Calculated properties

compound, space group, system, method, result
SrSnSb, Cmcm, -, r2SCAN+rVV10, V_zz(Sr) 1.92 ×10²¹ V/m²; EFG asymmetry (Sr) 0.67; Sr quadrupolar coupling constant C_Q (absolute value) 14.2 MHz; highest ν_NQR(Sr) 2.27 MHz; V_zz(Sn) 12.4 ×10²¹ V/m²; EFG asymmetry (Sn) 0.41
GdCo2SiC, Cmcm, -, DFT (r2SCAN), Fermi-level density of states 0.31 per eV per atom
Ti3Pd2Al2, R-3m, -, DFT (r2SCAN), slope of ln(magnetic moment) vs. ln(volume) 0.55; bulk modulus B 130 GPa
Nb3VMn4, P4/mmm, -, DFT (r2SCAN), reflectance at 450 nm 58 %; reflectance at 550 nm 58 %; reflectance at 633 nm 59 %; reflectance at 650 nm 59 %
InGa2F9, P321, -, DFT (r2SCAN), 5s-projected electron count per In site in the occupied bands 0.4; occupied In 5s band center relative to the valence band maximum -4.29 eV; 5p-projected electron count per In site in the occupied bands 0.5; occupied In 5p band center relative to the valence band maximum -2.49 eV; 4s-projected electron count per Ga site in the occupied bands 0.4; occupied Ga 4s band center relative to the valence band maximum -5.11 eV
Cu2GaCrO4, P-3m1, -, r2SCAN+U, conduction-band effective mass 0.64 m₀
CaAg6Ga6, Immm, -, DFT (r2SCAN), average volume per atom 18 Å³ per atom
La2CoSn2, C2/m, 119Sn Mössbauer resonance, DFT (r2SCAN), average isomer shift relative to CaSnO3 or SnO2 1.88 mm/s
SrCaCu, Cmcm, -, DFT (r2SCAN), mean Bader effective charge Q_B of Sr 0.64 e; mean Bader effective charge Q_B of Ca 0.73 e; mean Bader effective charge Q_B of Cu -1.37 e
Mg2NiCl6, C2/m, -, r2SCAN+U+rVV10, conduction-band effective mass 6.90 m₀
La2Ir3Pd2B4, Fmmm, -, DFT (r2SCAN), V_zz(La) 20.6 ×10²¹ V/m²; EFG asymmetry (La) 0.65; La quadrupolar coupling constant C_Q (absolute value) 102 MHz; highest ν_NQR(La) 21.0 MHz; V_zz(Pd) -5.26 ×10²¹ V/m²; EFG asymmetry (Pd) 0.92
Sc4BiSe2, Cmcm, -, DFT (r2SCAN), Fermi-level density of states 0.55 per eV per atom
Y2Rh5ZnGe2, P4/mbm, -, DFT (r2SCAN), modulus of rigidity (G) 54.2 GPa; Young's modulus E 146 GPa; lateral contraction ratio ν 0.34; ρ_calc 9.09 g/cm3; bulk modulus B 154 GPa; universal anisotropy index A^U 0.94
PbHfS3, Pnma, -, DFT (r2SCAN), average Bader volume of Pb 25.5 Å3; average Bader volume of Hf 12.3 Å3; average Bader volume of S 27.9 Å3
CaEu2SbO6, P21/c, -, DFT (r2SCAN), magnetization M 0.0 Bohr magnetons per atom
RbNiPaTe3, P21/m, -, r2SCAN+rVV10, magnitude of the Ni spin magnetic moment with spin-orbit coupling 0.11 μ_B; magnitude of the Pa spin magnetic moment with spin-orbit coupling 0.19 μ_B; net spin moment μ_S from a spin-orbit calculation 0.11 μB per formula unit